Q: What does r²SCAN+rVV10 give for monoclinic niobium dioxide fluoride (P21, No. 4)?
A: The ρ is 4.14 g/cc and the atomisation energy per atom is 6.42 eV/atom.
In experiments on NbO2F (cubic, Pm-3m), the density is 4 g/cm³ (298 K).

Q: What does r²SCAN give for orthorhombic PdGeS3 (Pmma, No. 51)?
A: The electron band mass is 0.42 mₑ.

Task: estimate the r²SCAN result for tetragonal Na5LuW4O16 (I41/a, No. 88).
Answer: magnetic moment 0.00 μ_B/atom

Q: What does r²SCAN give for rhombohedral Na4HgP2 (R-3m, No. 166)?
A: The electronic dielectric constant is 5.30.

Q: What does rev-vdW-DF2 give for LiScBr4 (P2/c)?
A: The mean atomic volume is 26.4 A^3/atom.

Q: What does r²SCAN+rVV10 give for hexagonal Rh3Ga2Pb (P6/mmm, No. 191)?
A: The ρ is 10.39 g/cc, the energy relative to the most stable decomposition products is 98 meV/atom, the atomisation energy per atom is 4.88 eV/atom and the total DOS at the Fermi energy is 0.25 per eV per atom.

Task: estimate the r²SCAN+rVV10 result for pyrochlore Hg2Ta2O7 (remark: without LO-TO splitting).
Answer: highest-frequency Γ mode without LO–TO splitting 913 1/cm

Q: What does PET-OMAD, anharmonic (SCPH) (on a structure that the potential relaxed and DFT didn't) give for cubic Tl2ICl (Fm-3m, No. 225) (temperature: 300)?
A: The static frequency of the softest supercell mode at 300 K from SCPH with an MLIP is 8 1/cm, the SCPH static frequency of the lowest cell-doubling phonon at 300 K with an MLIP is 18 1/cm, the σ^A(300 K) from SCPH using an ML potential is 0.58, the MLIP-based SCPH lattice vibrational free energy at 300 K is -116.7 meV/atom and the minimum T with no imaginary phonon modes (SCPH + MLIP) is 0.0 K.

Q: What does HSE06 give for Rb2Be2Si2O7 (Pnn2)?
A: The calculated band gap E_g is 6.23 eV.

Q: What does r²SCAN give for tetragonal Li3VS4 (I-42m, No. 121)?
A: The electronic dielectric constant is 4.62, the min. optical phonon freq. (Γ point) is 90 1/cm, the max. Gamma-point phonon frequency (incl. LO/TO splitting) is 515 1/cm and the average polar-mode frequency ⟨ω⟩ is 283 1/cm.

Task: estimate the HSE06 result for monoclinic titanium oxydifluoride (Pm, No. 6).
Answer: E_form -3.44 eV/atom

Q: What does r²SCAN give for monoclinic Li10Hf2MoN8 (P21, No. 4)?
A: The electron band mass is 3.84 mₑ.

Task: estimate the PBEsol result for hexagonal CaHgPb (P63mc, No. 186).
Answer: electron-phonon-coupling-weighted log-average phonon energy 6.5 meV and λ × mean-squared phonon energy 31 meV²

Q: What does HSE06 give for rhombohedral uranyl difluoride (R-3m, No. 166)?
A: The calculated smallest direct band-gap energy E_g,dir is 5.00 eV.

Q: What does r²SCAN give for LiNbMoO6 (P-421m)?
A: The magnetic moment is 0.00 μ_B/atom.

Task: estimate the PBE, for the best-conducting or the mean polarisation result for tetragonal Li7TlSe2 (I4/mmm, No. 139) (wavelength: 633, thickness: 10).
Answer: lowest plasmon excitation energy (polarization-averaged or polarized along the best-conducting direction) 1.49 eV